* Si3N4/Si(001), interstitial H (charge +1; 0.4 Å into the amorphous Si3N4 from the interface; nearest its centre are H at 0.0 Å, N at 1.0 Å and Si at 2.3 Å) in a stack: PBEsol on HSE06 geometries (remark: atoms' shifts narrowly missed their lab check; one small model of the interface; a bond of the stack has broken) initial-state N 1s binding-energy shift caused by the defect (one atom 1.0 Å from the defect's centre) 0.64 eV, initial-state Si 2p binding-energy shift caused by the defect (one atom 2.3 Å from the defect's centre, the lower in value of 2 sorts there) 0.30 eV, initial-state Si 2p binding-energy shift caused by the defect (one atom 2.3 Å from the defect's centre, the higher in value of 2 sorts there) 0.38 eV, initial-state N 1s binding-energy shift caused by the defect (one atom 2.7 Å from the defect's centre) 0.38 eV, initial-state N 1s binding-energy shift caused by the defect (one atom 3.1 Å from the defect's centre, the lower in value of 2 sorts there) 0.26 eV, initial-state N 1s binding-energy shift caused by the defect (one atom 3.1 Å from the defect's centre, the higher in value of 2 sorts there) 0.61 eV
* Al2O3/GaN(0001), O vacancy with added 2 H (charge 0; 0.7 Å into the amorphous Al2O3 from the interface at the Ga face (0001) of GaN; nearest its centre are H at 0.9 Å, H at 1.4 Å and Ga at 1.6 Å) in a stack: PBEsol on HSE06 geometries (remark: atoms' shifts narrowly missed their lab check; one small model of the interface; the glass has partly ordered) initial-state N 1s binding-energy shift caused by the defect (one atom 3.9 Å from the defect's centre) -0.05 eV